formula	symmetry	functional	result
Y5BiP4	R-3m	r2SCAN	intensity reflection coefficient at 450 nm 36 %; intensity reflection coefficient at 550 nm 35 %; intensity reflection coefficient at 633 nm 36 %; intensity reflection coefficient at 650 nm 36 %
Br7Cr2Cs2Rb	No. 139	r2SCAN+U+rVV10	occupation n_5p per Cs atom 6.0; E_F-referenced center of mass of the occupied Cs 5p partial DOS -8.52 eV; occupation n_4p per Rb atom 6.0; E_F-referenced center of mass of the occupied Rb 4p partial DOS -11.07 eV; occupation n_3d per Cr atom 4.7; E_F-referenced center of mass of the occupied Cr 3d partial DOS -2.31 eV
CoV2O6·4H2O	C2/c	r2SCAN+U	cobalt electric field gradient (V_zz) 9.53 ×10²¹ V/m²; EFG asymmetry (Co) 0.65; absolute value of the nuclear quadrupole coupling constant of cobalt 96.7 MHz; maximum cobalt nuclear quadrupole resonance (NQR) frequency 19.8 MHz; vanadium electric field gradient (V_zz) -3.80 ×10²¹ V/m²; EFG asymmetry (V) 0.06
AsLi2RbSe4	No. 121	r2SCAN+SOC	VB split-off energy 0.21 eV; magnitude of the valence-band spin splitting 27 meV; k-linear spin-splitting coefficient of the valence band 0.28 eV Å; CB spin splitting 0.00 meV